r2SCAN+rVV10 predicts that the band of the symmetric Ru-C stretch of CH bonded to two C and Ru (one mode per cell) at the reacting site after the step O-H* + RuCp2 → O-Ru(C5H5)* + CpH on hydroxylated α-Al2O3(0001), with 15.3 bridging OH per nm² (1.4 nm² cell) (remark: not checked against measurements; the product may have lower forms; less sure, as it couples to atoms that were held) has an infrared intensity (per cell, field normal to the surface) of 3.8 km/mol.
PBEsol predicts that the band of the Si-O stretch of OH bonded to Si (mixed with the motion of the slab's own bonds; bend of OH bonded to Si; one mode per cell) at the reacting site after the step H2O(g) → OH* + H* (at the two atoms of one dimer (bare Si and bare Si)) on pristine Si(001)(2×1) (computational cell 2.4 nm² in area) (remark: not checked against measurements; the product may have lower forms; rough, from few k-points) has an infrared intensity (per cell, summed over both in-plane directions) of 110 km/mol.
r2SCAN+rVV10 predicts that the band of the Ga-O stretch of OH bonded to Ga (the lower in wavenumber of 2 such; one mode per cell) at the reacting site before the step O-H* + TiCl4 → O-TiCl3* + HCl on amorphous InGaZnO4 surface model (OH coverage = 6.9 nm⁻²) (computational cell 1.2 nm² in area) (remark: not checked against measurements; one small patch, and a learned potential made the glass) has an infrared intensity (per cell, field normal to the surface) of 27 km/mol.
r2SCAN+rVV10 predicts that the band of the rock of CH3 bonded to O (6 modes per cell) at the reacting site before the step O-Hf(OMe)3* + H2O → O-Hf(OH)(OMe)2* + MeOH (earlier: Hf(OMe)4 monomer binds at O-H and loses OMe as MeOH) on α-cristobalite SiO2(101) surface with 4.9 single silanol groups per nm² (computational cell 1.6 nm² in area) (remark: not checked against measurements) has an infrared intensity (per cell, field normal to the surface) of 7.3 km/mol.